Computed values

ωB97M-V//ωB97X-D3(BJ) gives the gas-phase dissociation AuCl(PMe3) → Au(PMe3) + Cl (remark: not checked against measurements) a bond cleavage energy at 0 K of 4.72 eV.